DFT results

Crystal; Space group; System; Method; Remark; Result
α-quartz SiO2; P3221, trigonal; Zr(Si)-As(Si) associate, charge +1, atom: O with 1 As at 1.66 Å and 1 Zr at 2.02 Å, 1.7 Å from the defect; r²SCAN; -; "Bader charge of O (ground state) -1.18 e; change in the Bader charge of O (from the perfect crystal) 0.44 e"
rutile SnO2; P42/mnm, tetragonal; H(i)-N(O) associate, charge +1, spin 1/2, about Cs symmetry, nucleus: O with 1 H at 0.98 Å and 3 Sn at 2.16 to 2.24 Å, 2.72 Å from the atom with the most spin; HSE; a lower, rearranged state exists; "principal ¹⁷O hyperfine value (smallest in size) 4.60 MHz; principal ¹⁷O hyperfine value (middle in size) 5.54 MHz; principal ¹⁷O hyperfine value (largest in size) 5.95 MHz; core-polarization part of the isotropic ¹⁷O hyperfine coupling -0.51 MHz"
a-InGaZnO4 obtained at a quenching rate of 270 K ps⁻¹; -; "In atom (bonded to 6 O; to 5 O without the defect; 2.63 Å from the defect) at interstitial H (charge +1; as a hydroxyl; nearest metals Zn at 2.4 Å, Zn at 2.5 Å, Zn at 2.6 Å, Ga at 2.6 Å and In at 2.6 Å)"; LAK on r2SCAN geometries; "such values missed their lab check, which had only other elements; a learned potential made the glass"; quadrupole coupling C_Q of ¹¹⁵In -120 MHz
dissociation of gas-phase GaH(AsH3)⁺ into Ga(AsH3)⁺ and H; -; -; ωB97M-V//ωB97X-D3(BJ); not checked against measurements; dissociation energy at 0 K 0.74 eV
conversion of NH2* + O* to NH* + OH* on the N termination of ε-TaN(10-11); -; -; rev-vdW-DF2; "the barrier may be too low, as DFT didn't follow the whole path; a much lower path may exist"; "N-H distance in the transition state (breaking bond) 1.33 Å; H-O distance in the transition state (forming bond) 1.17 Å; magnitude of the transition state's imaginary frequency (rigid slab) 934 cm-1; net Bader charge on the adsorbate in the transition state -1.66 e; zero-point correction to the forward barrier -0.13 eV"
the reaction AlH(dmap)* → Al(dmap)* + H* on Al-terminated θ-CuAl2(001); -; dmap: 1-dimethylamino-2-propoxide; r2SCAN+rVV10//rev-vdW-DF2; "the same calculation in rev-vdW-DF2 missed its lab check; the saddle has no imaginary mode on a rigid slab; the surface itself rearranges"; activation barrier from the adsorbed reactant 0.74 eV
clean Cu(111) surface; -; reaction HfCp2Me2 → Hf(C5H5)2Me* + Me* (HfCp2Me2 = bis(cyclopentadienyl)dimethylhafnium), 0.88 nm² periodic slab, gas held at 10 Pa; transition-state theory on optB88-vdW//r2SCAN+rVV10; "r2SCAN+rVV10 missed its lab check on sticking probabilities; a lower path may exist; with estimated vibrations"; "Arrhenius activation energy of the reaction from the adsorbed state (250 °C) 0.96 eV; log10 of the rate constant of the reaction from the adsorbed state in s⁻¹ (250 °C) 2.3; log10 of the reverse rate constant in s⁻¹ (250 °C) 5.7; log10 of the forward rate per site in s⁻¹, ignoring the reverse reaction (250 °C) -3.3"
gas-phase dissociation GaMe3(PMe3) → GaMe3 + PMe3; -; -; r2SCAN-D4//ωB97X-D3(BJ); not checked against measurements; bond dissociation energy at 0 K 0.82 eV
hydroxylated anatase TiO2(001) surface (4.7 terminal OH/nm²); -; "In atom (in C2H6In; bonded to 2 C, and to 2 O of the surface) of the adsorbed product of the step O-H* + InMe3 → O-InMe2* + CH4, θ = 0.78 nm⁻²"; HSE06 ΔSCF on r2SCAN+rVV10 geometries; "not checked against measurements; the real surface's full reconstruction is left out; the product may have lower forms"; core-level In 3d5/2 binding-energy shift (relative to In bonded to 3 C in gaseous InMe3) -0.46 eV
initial complex formed between RhCl(PF3) and CH3CH2I in the gas phase before the oxidative-addition step that yields Rh(C2H5)ClI(PF3); -; spin triplet; ωB97X-D3(BJ); -; "entropy at 298 K and 1 bar relative to the separated reactants -153.1 J/(mol K); total Hirshfeld charge on the first reactant's atoms -0.20 e; net spin population on the first reactant's atoms 1.87"
a-HfO2 (6.7 OH/nm²); -; "HfI4 adsorbed on a full inhibitor layer of aniline (bound by aniline + OH* → C6H6N* + H2O; 4.2 per nm²), less one molecule per cell,, surface cell area 1.19 nm²"; transition-state theory on rev-vdW-DF2//r2SCAN+rVV10; "not checked against measurements; one patch of a glass that a learned potential made; with estimated vibrations"; log10 of the rate constant of molecular desorption in s⁻¹ (150 °C) 12.6
β-Si3N4; -; point defect C(N), Wyckoff 2c, CN = 3 (Si), d_avg = 1.73 Å; r²SCAN; -; "Bader charge of the C atom (defect charge +1) -1.86 e; Bader charge of the C atom (defect charge 0) -2.34 e; Bader charge of the C atom (defect charge -1) -2.92 e"
wurtzite AlN; -; point defect Si(N), charge 0, spin 1/2, about C1 symmetry, nucleus: Al with 3 N at 1.88 to 1.89 Å and 1 Si at 2.25 Å, 2.25 Å from the atom with the most spin; r2SCAN on HSE06 geometries; -; "quadrupole coupling eQVzz/h of ²⁷Al 1.67 MHz; net spin on the atom (in its Voronoi cell) 0.001 electrons"
the gas-phase reaction TiHCl3 → TiCl3 + H; -; -; a collision-limit estimate on PBE0-D3(BJ); not checked against measurements; "log10 of an upper bound on the high-pressure rate constant in s⁻¹ (200 °C) -5.5; log10 of an upper bound on the high-pressure rate constant in s⁻¹ (300 °C) -1.7; log10 of an upper bound on the high-pressure rate constant in s⁻¹ (400 °C) 1.0"
a-Al2O3 (7.2 OH/nm²); -; reaction O-H* + HBpin → O-B(pin)* + H2 (HBpin = pinacolborane), 1.11 nm² periodic slab, gas held at 10 Pa; transition-state theory on rev-vdW-DF2//r2SCAN+rVV10; "this method missed its lab check on sticking probabilities; a higher saddle may lie on the way; includes a surface proton's move; one patch of a glass that a learned potential made; other bonds change too; the slab has a lower form"; "log10 of the net rate per site in s⁻¹, ignoring competing reactions (150 °C) 2.8; log10 of the net rate per site in s⁻¹, ignoring competing reactions (250 °C) 1.9; log10 of the net rate per site in s⁻¹, ignoring competing reactions (350 °C) 1.3; log10 of the net rate per site in s⁻¹, ignoring competing reactions (450 °C) 0.9"
one indium atom on free-standing monolayer 1H-MoSe2 with a vacancy of one molybdenum and all its six selenium neighbours; -; -; RPBE on r2SCAN+rVV10 geometries; "the same calculation in r2SCAN+rVV10 missed its lab check; the empty opening is metastable"; "binding energy (at its deepest site, against the free atom, positive if bound) 4.80 eV; energy relative to an adatom on the pristine sheet (at its deepest site) -4.32 eV"
conversion of the ring species cyclo[CH2CH2CH2CH2CH]* to cyclo[CH2CH2CH2CHCH]* with release of H* onto Al/Co-terminated CoAl(110); -; -; rev-vdW-DF2; -; "C-H distance in the transition state (breaking bond) 1.44 Å; magnitude of the transition state's imaginary frequency (rigid slab) 676 cm-1; net Bader charge on the adsorbate in the transition state -0.56 e; zero-point correction to the forward barrier -0.08 eV"
(111)-oriented rock-salt MgO/BeO superlattice; -; 4 and 2 cation planes in turn, stress-free, space group Cm; DFT-LDA; "not checked against measurements; the rock-salt cell is partly reconstructed; functionals give different space groups"; calculated band gap 4.5 eV
(Ca, V)-codoped w-AlN with Ca on 8.33% and V on 4.17% of cation sites; -; fully relaxed, one Al42Ca4V2N48 SQS, uniform switching through the layered hexagonal (P6_3/mmc) structure; r²SCAN; not checked against measurements; "switching barrier 198.0 meV per formula unit; energy of the reversed state relative to the start, with the dopants left in place 4.3 meV per formula unit; spontaneous polarization (half the charge switched along c) 126.6 μC/cm²"
hydroxylated m-ZrO2(-111) with 4.5 bridging OH/nm²; -; reaction O-H* + SiMe2(NMe2)2 → O-SiMe2(NMe2)* + HNMe2 (SiMe2(NMe2)2 = bis(dimethylamino)dimethylsilane), surface cell area 1.33 nm²; optB88-vdW//r2SCAN+rVV10; not checked against measurements; "reaction energy (from the separated reactants to the adsorbed products) -2.05 eV; reaction energy (from the separated reactants to the separated products) -1.57 eV; desorption energy of the gaseous product 0.48 eV"
aqueous-phase [B(OH)3]; -; trigonal planar, singlet; ωB97M-V/SMD//B3LYP-D4 with no outer waters; -; "intrinsic atomic orbital charge on B 1.02 e; mean intrinsic atomic orbital charge per hydroxide ligand -0.34 e; intrinsic atomic orbital charge on the most positive H 0.425 e"
loss of I⁺ from gas-phase AlClI⁺ leaving neutral AlCl; -; -; ωB97M-V//ωB97X-D3(BJ); not checked against measurements; dissociation energy at 0 K 4.25 eV
amorphous Si36F8O68 representing fluorosilicate glass (SiOF) with 7 at.% F; -; reaction Si-F + HF → Si-F + HF of one molecule with one Si-F bond, single site chosen for low product energy, bond length: 1.59 Å, attacked Si coordination: 1 F + 3 O, leaving F coordination: 1 Si; r2SCAN+rVV10; "not checked against measurements; the glass is a bond-switching model"; energy of the molecule beside the bond before it reacts (relative to the free gas and the empty glass) -0.48 eV
SiH2I2* dissociation to SiHI2* + H* over the hexagonal MoSi2(10-11) surface with Si termination; -; -; RPBE//rev-vdW-DF2; "not checked against measurements; the surface itself rearranges; an adsorbate has partly split"; reaction energy (each species adsorbed separately) -0.73 eV
Σ3 (110) twist grain boundary in bcc Mo; -; -; RPBE; the same calculation in r2SCAN missed its lab check; grain boundary energy 0.584 J/m²
amorphous oxide with a metal composition of In:Ga:Zn = 5:1:3; -; "O atom (bonded to 1 In and 3 Zn; 2.85 Å from the defect) at an O vacancy (charge +2; the missing O was bonded to 3 In and 1 Zn; nearest metals Zn at 2.1 Å, In at 2.5 Å, In at 2.8 Å, In at 2.9 Å and Zn at 3.2 Å)"; r²SCAN; "such values missed their lab check; a learned potential made the glass; includes a lasting rearrangement of the glass; the sign means little, as η is near 1"; "quadrupole coupling C_Q of ¹⁷O -1.96 MHz; field-gradient asymmetry η 0.92"
rutile TiO2 with 1 Al for Ti and 1 interstitial H in 8 formula units; -; lowest arrangement found, stress-free, space group P1; HSE06 on r2SCAN+rVV10 geometries; not checked against measurements; calculated band gap 3.7 eV
amorphous oxide with a metal composition of In:Ga:Zn = 1:1:2; -; "Zn atom (neighbours O at 1.89, 1.90 and 2.06 Å; H at 1.71 Å; nearest metal Zn at 3.08 Å; 1.71 Å from the defect) at an O vacancy holding one H (charge +1; as H on metal; the missing O was bonded to 2 In and 2 Zn; nearest metals Zn at 1.8 Å, In at 2.1 Å, In at 2.3 Å, Zn at 2.5 Å and In at 3.1 Å)"; HSE06 on r2SCAN geometries; "such values missed their lab check; a learned potential made the glass; the sign means little, as η is near 1"; "quadrupole coupling C_Q of ⁶⁷Zn 24.3 MHz; field-gradient asymmetry η 0.94"
amorphous oxide with a metal composition of In:Ga:Zn = 4:1:1; -; 48 In atoms, quenched structure 1, no defects; r²SCAN; "not checked against measurements; a learned potential made the glass"; "standard deviation over atoms of the initial-state In 1s shift 0.29 eV; lowest initial-state In 1s binding-energy shift (relative to their mean) -0.62 eV; highest initial-state In 1s binding-energy shift (relative to their mean) 0.69 eV"
NbC; Fm-3m, cubic; point defect Al(i); r²SCAN; -; "Bader charge of Al 2.33 e; magnetic moment of Al 0.0 μB; relaxation volume 17.7 Å³; shortest Al-C distance 1.93 Å; shortest Al-Nb distance 2.35 Å"
zinc-blende GaAs; -; point defect B(i), defects of charge +1, ignoring scattering from mobile carriers; r2SCAN + T-matrix and Boltzmann transport; "this method missed its lab check on dopants that give free carriers; the defect's scattering is probably a little low"; "lattice thermal conductivity at 300 K (1e17 defects/cm³) 42.5 W/(m K); lattice thermal conductivity at 300 K (1e18 defects/cm³) 41.8 W/(m K); lattice thermal conductivity at 300 K (1e19 defects/cm³) 36.6 W/(m K); lattice thermal conductivity at 300 K (1e20 defects/cm³) 21.7 W/(m K); lattice thermal conductivity at 300 K (1e21 defects/cm³) 9.08 W/(m K)"
ZrFCl2 + F⁻ channel of DEA to gaseous ZrF2Cl2; -; -; B2GP-PLYP-D3(BJ)//ωB97X-D3(BJ); not checked against measurements; thermochemical threshold energy at 0 K 3.20 eV